DFT results

InNi$_{2}$Sc$_{2}$ [P4/mbm], (110) surface plane, top layer Sc, then Ni / r²SCAN / vacuum work function 3.20 eV